HISS run on orthorhombic NbRh5 (Cmmm), +1.2% biaxial strain in the (001) plane finished: density of electronic states g(E) within roughly 0.2 eV on either side of the Fermi level = 0.439 states/eV per atom, total energy per atom referenced to zero strain = 5.745 meV atom⁻¹, average of the two in-plane principal stresses (tension taken as positive) = 5.488 GPa
DFT-PBEsol run on tetragonal Hf2Ru (P4/mmm) finished: resistivity ρ at 300 K = 26.2 micro-ohm cm